Computed values

Within PET-OMat-S (machine-learned potential), intermetallic Ta₂V₂CrRh [Pm] is found to have a volume of 14.8 Å3/atom.

Within PET-OMat-S (machine-learned potential), lithium lead manganese chloride (Li₂PbMnCl₆) [R-3] is found to have a volume of 24.6 Å3/atom.

intermetallic PdPt₃Sn₈ [Pm-3m] was studied in r²SCAN (remark: doubtful), where its mean density of states in a window of roughly ±0.4 eV centred on EF equals 0.398 states/eV per atom.

Within GW (G0W0@r2SCAN), Re6Cl17F [Cm] is found to have a computed largest gap near EF of 2.305 eV and a computed highest occupied to lowest unoccupied eigenvalue gap of 2.305 eV.

Within r²SCAN, intermetallic TiRu₂Ni₃Al₄(110) surface [P4mm] (8.4 Å slab) is found to have an electron work function of 4.65 eV.

Within PET-OMAD-S (machine-learned potential), intermetallic ScPtPdZn(100) surface [I-4m2] (8.2 Å slab) is found to have a surface energy of 1.57 J/m2.

Within HSE06, a neutral Zn-on-Sc antisite in MgScCuZn [F-43m] (32-atom cell, from the pure elements) (remark: doubtful: it includes the strain energy of another functional's geometry) is found to have a formation enthalpy of 1.51 eV.

Within PBEsol, a neutral rhodium vacancy defect in magnesium rhodium silicide (Mg₂RhSi) [P6₃/mmc] (supercell size: 32 atoms) is found to have a mean density of states in a window of roughly ±0.4 eV centred on EF of 0.235 states/eV per atom.

Cs₂CuAuCl₂Br₄ [I4/mmm] was studied in PET-MAD-S 1.6+D3(BJ) (machine-learned potential), where its elastic stiffness constant C44 equals 9.01 GPa, its Voigt-Reuss-Hill Poisson ratio ν_VRH equals 0.264, its polycrystalline P-wave velocity equals 2.538 km s⁻¹, its aggregate shear-wave velocity VS equals 1.438 km s⁻¹ and its elastic-constant Debye temperature TD equals 152.5 K.

Within PET-MAD-S 1.6 (machine-learned potential), Te substituting for Sb (next to 4 Ga) in Ga5AlAs4Sb2 [P3m1] (1 in 8) is found to have a ΔE_sub of -0.23 eV.

yttrium iridium antimonide (Y₅Ir₂Sb) [I4/mcm] was studied in HSE12s, where its mean density of states in a window of roughly ±0.4 eV centred on EF equals 0.717 states/eV per atom.

Phosphorus at the nitrogen position (site 1 of 3) in scandium hafnium nitride (ScHf₄N₅) [C2/m] (sublattice concentration 1/15) was studied in BEEF-vdW (remark: doubtful: it includes the strain energy of another functional's geometry), where its ΔE_sub equals 2.96 eV.